α-cristobalite SiO<sub>2</sub>(101) slab with 4.9 single Si–OH groups per square nanometer of surface, reaction Ga-O-H* + LaCp3 → Ga-O-La(C5H5)2* + CpH (next cycle's ligand exchange; following O-H* + GaMe3 → O-GaMe2* + CH4 and then O-GaMe2* + H2O → O-GaMe(OH)* + CH4 and then O-GaMe(OH)* + H2O → O-Ga(OH)2* + CH4; the grafted Ga is bonded to one O and one OH of the surface), calculated in a cell of 1.63 square nanometers by r2SCAN+rVV10 (remark: the reference surface relaxed to a lower form; the starting fragment isn't quite the equation's) => ε<sub>HOMO</sub> of the product slab relative to the vacuum level after removal of any volatile product -5.76 eV, E<sub>LUMO</sub> of the reacted slab vs. vacuum (any gas-phase product removed) -1.95 eV, difference in surface-normal dipole per cell, reacted surface without any gaseous product minus the step's starting surface (positive towards the vacuum) 0.47 e Å